Calculated properties

r2SCAN+rVV10 gives the (210) surface of CsCl-type LaZn (Pm-3m) a WF of 3.06 eV.
PBEsol predicts that ScZr$_2$Sb(221) surface (P4$_2$/mmc) has a WF of 3.51 eV.
r2SCAN+rVV10 predicts that VZn$_6$(10$\bar{1}$1) surface (R$\bar{3}$) has a WF of 4.34 eV.
r2SCAN predicts that Y$_2$AlS(111) surface (Cmcm) has a WF of 3.32 eV.
r2SCAN gives Mg$_2$PtCu$_3$(10$\bar{1}$1) surface (R$\bar{3}$m) a WF of 3.59 eV.
r2SCAN gives NaCdGe(10$\bar{2}$) surface (P2$_1$/c) a WF of 2.94 eV.
r2SCAN+rVV10 gives the (100) surface of Nb6Pd7Al16 (Fm-3m) a WF of 4.56 eV.
r2SCAN+rVV10 predicts that Ni$_3$B(011) surface (Pnma) (NM calculation) has a WF of 4.89 eV.
r2SCAN+rVV10 gives LaNi$_4$Bi$_{12}$(100) surface (Im$\bar{3}$) (NM calculation) a WF of 4.14 eV.
r2SCAN predicts that the (10-10) surface of Fe3AlSi2 (P-3m1) (no spin) has a WF of 4.67 eV.
r2SCAN gives Mn$_4$Fe$_2$Ga$_3$(105) surface (I4/mmm) a WF of 4.18 eV.
r2SCAN predicts that the (010) surface of Fe2CoSn3 (Cmmm) has a WF of 4.33 eV.
r2SCAN+rVV10 gives the (112) surface of Er5Tl3 (I4/mcm) a WF of 3.10 eV.
r2SCAN predicts that the (01-18) surface of Sr2Mg7 (R-3m) has a WF of 3.14 eV.
r2SCAN gives HfTi$_3$(10$\bar{1}$0) surface (P6$_3$/mmc) a WF of 3.85 eV.
r2SCAN predicts that Y$_5$Si$_2$As$_2$(001) surface (Cmce) has a WF of 2.65 eV.